Relaxed structures from a DFT study of RuCp2 adsorbed on β-Si3N4(0001) with 6.0 F and 6.0 NH per nm²

They can include metastable forms and reference structures, such as a clean host or a free molecule. Learned potentials proposed many of the starting structures, and made any amorphous part.

A slab (C10F9H37N60RuSi45), relaxed in r2SCAN+rVV10 with the first 60 atoms held:
162
Lattice="13.1581 0 0 -6.5791 11.3953 0 0 0 29" pbc="T T F"
H 10.907 0.976 5
H 6.859 1.361 5
H 1.971 1.461 5
H 4.328 4.775 5
H 0.28 5.159 5
H 8.55 5.26 5
H -2.251 8.573 5
H 6.859 8.957 5
H 1.971 9.058 5
H 4.546 1.866 5.36
H -0.657 2.727 5.36
H 9.268 3.005 5.359
H -2.033 5.664 5.36
H 5.922 6.525 5.36
H 2.689 6.803 5.359
H 4.546 9.463 5.36
H -0.657 10.323 5.36
H -3.89 10.602 5.359
N 8.772 0 6.197
Si 10.487 0.212 6.197
Si 7.731 1.379 6.197
Si 1.52 2.207 6.197
N -0.203 2.392 6.197
N 4.609 2.426 6.197
N 8.752 2.779 6.197
N 2.193 3.798 6.197
Si 3.908 4.011 6.197
Si 1.152 5.177 6.197
Si 8.099 6.006 6.197
N -1.97 6.225 6.197
N 6.376 6.191 6.197
N 2.173 6.577 6.197
N -4.386 7.597 6.197
Si -2.672 7.809 6.197
Si 7.731 8.975 6.197
Si 1.52 9.804 6.197
N -0.203 9.989 6.197
N 4.609 10.023 6.197
N -4.406 10.375 6.197
N 4.386 0 7.649
N 10.985 1.02 7.649
N 1.97 1.372 7.649
N 6.782 1.406 7.649
Si 5.059 1.591 7.649
Si -1.152 2.42 7.649
Si 9.251 3.586 7.649
N -2.193 3.799 7.649
N 4.406 4.818 7.649
N 0.203 5.205 7.649
N 8.549 5.171 7.649
Si -1.52 5.389 7.649
Si 5.427 6.218 7.649
Si 2.672 7.384 7.649
N 4.386 7.597 7.649
N -2.173 8.617 7.649
N 1.97 8.969 7.649
N 6.782 9.003 7.649
Si 5.059 9.188 7.649
Si -1.152 10.017 7.649
Si -3.908 11.183 7.649
N 8.771 0 9.104
Si 10.488 0.201 9.092
Si 7.737 1.385 9.092
Si 1.51 2.21 9.092
N -0.218 2.385 9.103
N 4.622 2.415 9.108
N 8.754 2.793 9.102
N 2.193 3.797 9.103
Si 3.909 3.999 9.091
Si 1.16 5.184 9.092
Si 8.089 6.01 9.092
N -1.959 6.214 9.103
N 6.36 6.186 9.104
N 2.176 6.593 9.104
N -4.386 7.597 9.104
Si -2.67 7.8 9.093
Si 7.739 8.983 9.093
Si 1.509 9.807 9.093
N -0.219 9.984 9.107
N 4.621 10.013 9.104
N -4.403 10.392 9.105
N 10.949 1.026 10.536
N 1.994 1.398 10.537
N 6.793 1.371 10.538
N 4.366 4.831 10.531
N 0.213 5.169 10.534
N 8.572 5.195 10.535
N -2.209 8.622 10.539
N 1.999 8.997 10.536
N 6.793 8.971 10.538
Si 5.077 1.591 10.579
Si -1.164 2.404 10.567
Si 9.245 3.602 10.566
Si -1.503 5.383 10.565
Si 5.416 6.205 10.569
Si 2.665 7.401 10.57
Si 5.077 9.186 10.571
Si -1.163 10.001 10.576
Si -3.914 11.197 10.574
N 4.386 0.001 10.679
N 10.965 3.796 10.663
N 4.386 7.598 10.674
N -0.145 2.358 11.941
N 8.696 2.743 11.941
N 6.436 6.148 11.945
N -1.972 6.285 11.94
N 2.105 6.545 11.945
N -0.142 9.942 11.95
N 4.613 10.097 11.947
N -4.465 10.335 11.948
Si 10.464 0.229 11.981
Si 7.732 1.353 11.979
Si 1.541 2.22 11.978
N 4.619 2.511 11.953
Si 3.882 4.034 11.975
Si 1.145 5.151 11.98
Si 8.123 6.013 11.981
Si -2.694 7.814 11.98
Si 7.729 8.945 11.982
Si 1.544 9.813 11.982
N 2.191 3.8 12.133
N 8.771 7.591 12.133
N 2.192 11.393 12.135
H 4.673 2.021 12.841
H -0.612 2.591 12.808
H 9.135 3.029 12.807
H -1.932 5.768 12.809
H 5.972 6.401 12.808
H 2.545 6.828 12.812
H 4.639 9.573 12.813
H -0.619 10.097 12.832
H -3.976 10.568 12.806
F 4.335 4.893 13.241
F 10.923 1.071 13.256
F 2.022 1.403 13.256
F 6.784 1.356 13.258
F 0.19 5.126 13.256
F 8.616 5.19 13.256
F -2.22 8.629 13.259
F 6.768 8.92 13.255
F 2.042 8.997 13.259
H 4.404 0.135 13.587
C -2.19 11.231 14.625
H 5.705 3.468 14.93
H -0.013 10.995 15.117
H -4.381 11.18 15.112
H 3.015 3.505 15.191
C -1.045 10.929 15.427
C -3.36 11.027 15.424
C 5.148 3.215 15.819
C 3.725 3.236 15.958
Ru 4.446 1.205 16.296
C -1.508 10.549 16.722
C -2.934 10.61 16.72
C 5.706 2.808 17.069
H 6.757 2.695 17.285
C 3.407 2.842 17.293
H -0.887 10.269 17.558
H -3.58 10.384 17.554
H 2.415 2.76 17.71
C 4.631 2.579 17.98
H 4.726 2.262 19.007

A slab (C10F9H37N60RuSi45), relaxed in r2SCAN+rVV10 with the first 60 atoms held:
162
Lattice="13.1581 0 0 -6.5791 11.3953 0 0 0 29" pbc="T T F"
H 10.907 0.976 5
H 6.859 1.361 5
H 1.971 1.461 5
H 4.328 4.775 5
H 0.28 5.159 5
H 8.55 5.26 5
H -2.251 8.573 5
H 6.859 8.957 5
H 1.971 9.058 5
H 4.546 1.866 5.36
H -0.657 2.727 5.36
H 9.268 3.005 5.359
H -2.033 5.664 5.36
H 5.922 6.525 5.36
H 2.689 6.803 5.359
H 4.546 9.463 5.36
H -0.657 10.323 5.36
H -3.89 10.602 5.359
N 8.772 0 6.197
Si 10.487 0.212 6.197
Si 7.731 1.379 6.197
Si 1.52 2.207 6.197
N -0.203 2.392 6.197
N 4.609 2.426 6.197
N 8.752 2.779 6.197
N 2.193 3.798 6.197
Si 3.908 4.011 6.197
Si 1.152 5.177 6.197
Si 8.099 6.006 6.197
N -1.97 6.225 6.197
N 6.376 6.191 6.197
N 2.173 6.577 6.197
N -4.386 7.597 6.197
Si -2.672 7.809 6.197
Si 7.731 8.975 6.197
Si 1.52 9.804 6.197
N -0.203 9.989 6.197
N 4.609 10.023 6.197
N -4.406 10.375 6.197
N 4.386 0 7.649
N 10.985 1.02 7.649
N 1.97 1.372 7.649
N 6.782 1.406 7.649
Si 5.059 1.591 7.649
Si -1.152 2.42 7.649
Si 9.251 3.586 7.649
N -2.193 3.799 7.649
N 4.406 4.818 7.649
N 0.203 5.205 7.649
N 8.549 5.171 7.649
Si -1.52 5.389 7.649
Si 5.427 6.218 7.649
Si 2.672 7.384 7.649
N 4.386 7.597 7.649
N -2.173 8.617 7.649
N 1.97 8.969 7.649
N 6.782 9.003 7.649
Si 5.059 9.188 7.649
Si -1.152 10.017 7.649
Si -3.908 11.183 7.649
N 8.772 0 9.103
Si 10.488 0.201 9.092
Si 7.738 1.385 9.092
Si 1.51 2.21 9.092
N -0.218 2.385 9.103
N 4.622 2.415 9.108
N 8.754 2.793 9.102
N 2.193 3.797 9.103
Si 3.909 4 9.091
Si 1.16 5.184 9.091
Si 8.089 6.01 9.092
N -1.959 6.215 9.103
N 6.361 6.186 9.104
N 2.176 6.593 9.104
N -4.386 7.597 9.104
Si -2.67 7.8 9.093
Si 7.739 8.983 9.093
Si 1.51 9.808 9.093
N -0.219 9.984 9.107
N 4.622 10.013 9.104
N -4.402 10.392 9.106
N 10.95 1.026 10.536
N 1.995 1.398 10.537
N 6.794 1.371 10.537
N 4.365 4.832 10.531
N 0.213 5.17 10.534
N 8.572 5.195 10.535
N -2.21 8.624 10.538
N 2 8.997 10.535
N 6.794 8.97 10.537
Si 5.077 1.593 10.58
Si -1.164 2.405 10.567
Si 9.245 3.602 10.566
Si -1.503 5.384 10.566
Si 5.416 6.205 10.569
Si 2.666 7.401 10.57
Si 5.078 9.186 10.571
Si -1.163 10.002 10.575
Si -3.914 11.198 10.575
N 4.386 0.002 10.68
N -2.193 3.797 10.664
N 4.387 7.597 10.674
N -0.145 2.356 11.942
N 8.696 2.742 11.94
N 6.436 6.146 11.945
N -1.972 6.288 11.94
N 2.104 6.546 11.944
N -0.141 9.941 11.948
N 4.615 10.097 11.947
Si 10.466 0.228 11.981
Si 7.734 1.351 11.977
Si 1.542 2.22 11.978
N 4.622 2.513 11.955
Si 3.88 4.035 11.975
Si 1.145 5.152 11.979
Si 8.124 6.013 11.981
Si -2.695 7.817 11.98
Si 7.729 8.945 11.983
Si 1.545 9.812 11.981
N -4.467 10.337 11.95
N 2.19 3.801 12.131
N 8.771 7.592 12.133
N 2.195 11.392 12.132
H 4.678 2.023 12.843
H -0.611 2.594 12.809
H 9.136 3.026 12.807
H -1.934 5.771 12.81
H 5.973 6.4 12.809
H 2.547 6.827 12.81
H 4.645 9.574 12.813
H -0.619 10.097 12.829
H -3.991 10.582 12.812
F 4.327 4.9 13.239
F 10.924 1.07 13.256
F 6.788 1.348 13.255
F 2.028 1.405 13.255
F 0.189 5.127 13.256
F 8.618 5.19 13.255
F -2.224 8.638 13.258
F 6.767 8.919 13.255
F 2.041 8.998 13.26
H 4.429 0.138 13.626
H 5.844 3.455 14.654
C -2.14 11.273 14.674
H 0.023 10.809 15.066
H 2.287 0.087 15.269
C -0.993 10.871 15.428
H 3.287 3.696 15.495
C -3.279 11.23 15.539
C 5.475 3.238 15.644
C 4.124 3.366 16.092
Ru 4.747 1.283 16.292
H 7.324 2.588 16.723
C 6.263 2.782 16.743
C -1.424 10.586 16.759
C -2.832 10.81 16.827
C 4.079 2.992 17.469
H -0.792 10.263 17.571
H -3.452 10.684 17.701
C 5.401 2.632 17.872
H 3.201 2.985 18.097
H 5.697 2.304 18.857
